First-principles data

We ran r²SCAN on tetragonal BaCo2AsP (space group I4mm) and found that its unscreened plasma energy of free electrons is 4.01 eV, its least unscreened plasma energy over polarisations is 2.37 eV, its lowest plasmon is 12.82 eV, its sunlight absorbed by an opaque piece is 52 %, its daylight through a 10 nm film is 41 % and its width of hyperbolic range is 0.00 eV.

When orthorhombic magnesium manganese phosphide MgMn5P3 (space group Cmcm) is calculated with r²SCAN, the nearest neighbours (Mn–P) is 2.32 Å, the nearest neighbours (Mn–Mn) is 2.52 Å and the nearest neighbours (Mg–P) is 2.78 Å.

We ran r²SCAN on orthorhombic copper silicide Cu5Si2 (space group Cmcm) and found that its resistivity times mean free path along worst axis is 14.0 ×10⁻¹⁶ Ω m².

When rhombohedral vanadium ruthenium arsenide V2Ru3As2 (space group R3m) is calculated with r²SCAN, the elastic constant (C11) is 339 GPa, the elastic constant (C12) is 163 GPa, the elastic constant (C13) is 142 GPa, the elastic constant (C33) is 290 GPa, the elastic constant (C44) is 58.4 GPa and the elastic constant (C14) is -5.3 GPa.

When tetragonal cobalt iron fluoride Co2FeF6 (space group P42/mnm) is calculated with r2SCAN+U, the volume is 11.9 Å³ per atom.

We ran r²SCAN on monoclinic iron cobalt zinc carbide FeCo2ZnC (space group C2/m) and found that its volume is 10.8 Å³ per atom.

When monoclinic C5H5NICl (space group P21/m) is calculated with r2SCAN + SOC, the valence spin splitting is 0.00 meV, the valence spin splitting coefficient α is 0.00 eV Å, the conduction spin splitting is 0.00 meV and the conduction spin splitting coefficient α is 0.00 eV Å.

We ran r2SCAN+rVV10 on Rb3K4AgCl8 (space group C2/m) and found that its electron mass (at 7° from c) is 0.49 m_e, its electron mass (along b) is 0.50 m_e and its electron mass (at 7° from the normal to the bc plane) is 0.56 m_e.

When tetragonal copper gallium silicide Cu7GaSi2 (space group I4/mmm) is calculated with r²SCAN, the unscreened plasma energy of free electrons is 7.28 eV, the least unscreened plasma energy over polarisations is 5.07 eV, the lowest plasmon is 2.67 eV, the width of clear window above plasmon is 0.00 eV, the plasmonic quality −ε1/ε2 at 633 nm is 3.4 and the sunlight absorbed by an opaque piece is 22 %.

We ran r²SCAN on the 193Ir Mössbauer spectrum of MgIr2Zn3Si2 (space group P3m1) and found that its mean isomer shift against Ir metal is 0.63 mm/s.

When Zr2CrSi2 (space group P4/mbm) is calculated with r²SCAN, the nearest neighbours (Si–Si) is 2.43 Å, the nearest neighbours (Cr–Si) is 2.57 Å and the nearest neighbours (Zr–Si) is 2.70 Å.

We ran r2SCAN+U on rhombohedral Sr7CaCoFe7O24 (space group R3m) and found that its nearest neighbours (Fe–O) is 1.90 Å, its nearest neighbours (Co–O) is 1.92 Å, its nearest neighbours (Ca–O) is 2.64 Å and its nearest neighbours (Sr–O) is 2.69 Å.

When V2WO8 (space group Cm) is calculated with r²SCAN, the r2SCAN gap without the coupling is 1.62 eV.

When orthorhombic zinc titanium tin oxide Zn2Ti2SnO7 (space group Cmcm) is calculated with r²SCAN, the electron mass (along c) is 1.3 m_e, the electron mass (along b) is 2.2 m_e and the electron mass (along a) is 5.1 m_e.

We ran r²SCAN on Ti5ON4 (space group Immm) and found that its calculated band gap is 0.00 eV.

When trigonal cesium manganese rhodium chloride CsMnRhCl6 (space group P312) is calculated with r2SCAN+U+rVV10, the electron mass (in the ab plane) is 9.0 m_e and the electron mass (along c) is 13 m_e.